DFT results

- rhombohedral Cd₄PbSTe₄ in R3m: r²SCAN density 5.668 g/cm³, nearest-neighbor distance averaged over all atoms 2.778 Å, a 4.543 Å, lattice constant c 58.98 Å, mean Pb-site bond distance (CN = 4) 3.138 Å
- trigonal Ta₄V₂C₃ in P3m1: LDA computed VBM–CBM gap 0.00 eV